Computed values

Task: estimate the GGA-PBEsol result for CuCo [Pmm2, #25] ((001) in-plane biaxial strain of +0.75%).
Answer: magnetic moment 0.79 μB per atom

Q: What does r²SCAN give for Ni₄Pd₂PtFe [P4mm, #99]?
A: The magnetic moment is 0.90 μB per atom.

Task: estimate the GGA-PBEsol result for PtVSi [F4̄3m, #216] (in the unit cell of VCoSi).
Answer: magnetic moment 0.18 μB per atom

Q: What does GGA-PBE give for Co₄Mn₂V₆C [Fd3̄m, #227]?
A: The magnetic moment is 0.19 μB per atom.

Q: What does r²SCAN give for FeVMgO₄ [Cmcm, #63]?
A: The magnetic moment is 0.00 μB per atom.

Q: What does GGA-PBE give for Cr₂MgO₄ [Cmc2₁, #36] (-0.5% strain applied along the [001] axis)?
A: The magnetic moment is 0.00 μB per atom.

Task: estimate the PBE+U result for Ni₇MnO₁₂ [Im3̄, #204].
Answer: magnetic moment 0.55 μB per atom

Q: What does GGA-PBE give for Ni₅IrFe₂ [I4/mmm, #139] (at 4 gigapascals)?
A: The magnetic moment is 1.21 μB per atom.

Task: estimate the GGA-PBEsol result for VTaSe₅ [Pm, #6].
Answer: magnetic moment 0.10 μB per atom

Q: What does r²SCAN give for cubic perovskite FeLaO₃?
A: The magnetic moment is 0.85 μB per atom.
Experimentally, FeLaO3 (orthorhombic perovskite, Pnma) has a saturation moment per atom of 0.0088 μB (single crystal, in a saturating field, weak ferromagnetic moment of canted antiferromagnet, bulk).

Q: What does GGA-PBEsol give for Pb4Mn4PAs3 [Pmm2] (on the lattice of Na4Mn4PAs3)?
A: The magnetic moment is 0.03 μB per atom.

Q: What does GGA-PBE give for Co₃Fe₁₃ [P4/mmm, #123] ((001) in-plane biaxial strain of +1.5%)?
A: The magnetic moment is 2.37 μB per atom.

Q: What does GGA-PBEsol give for Ruddlesden–Popper Co₂Sr₃O₅Cl₂ ((001) in-plane biaxial strain of -1%) (remark: doubtful)?
A: The magnetic moment is 0.24 μB per atom.

Q: What does GGA-PBE give for WVS₂Se₂ [P3m1, #156]?
A: The magnetic moment is 0.14 μB per atom.

Task: estimate the GGA-PBEsol result for Mn2Co [Fmmm].
Answer: magnetic moment 1.21 μB per atom

Q: What does HSEsol give for OsCaBa₂O₆ [Fm3̄m, #225]?
A: The magnetic moment is 0.20 μB per atom.